DFT results

ferric sulphate [P2₁/c, No. 14] / r²SCAN+U / density 3.18 g/cm³ / energy above competing phases -81 meV/atom; vs experimental value: Fe2(SO4)3 (phase not stated): density 3.1 g/cm³ (given as specific gravity)
LuGG garnet / r²SCAN, averaged at 300 K, over all directions / mean hole mass 5.31 mₑ
spinel zinc cobaltite, temperature: 300 / r²SCAN+U / lattice thermal conductivity along c at 300 K by the Boltzmann equation in r2SCAN+U 61.52 W/(m K)
Al2GeTe [I-42d] / at 0 K, r²SCAN / largest clamped Pockels coefficient r 3.12 pm/V / clamped n³r over the permittivity along the field in the best direction 8.05 pm/V / largest clamped n³r 99.5 pm/V
corundum-type Mg₄Ta₂O₉ [P3̄c1, No. 165] / r2SCAN / magnetic moment 0.0 μB per atom
Ba4Nb14O23 [Cmmm] / r2SCAN / shear modulus 98 GPa / Young's modulus 250 GPa
Ti₄Zn₂O [C2/m, No. 12] / r2SCAN / volume 14 Å³ per atom
BaCrTeO6 [C2] / HSE06 / free path beyond which half of the heat is carried at 300 K by the Boltzmann equation in HSE06 16.2 nm / share of the heat-carrying phonons' scattering that is by four-phonon collisions at 300 K by the Boltzmann equation in HSE06 4.8 %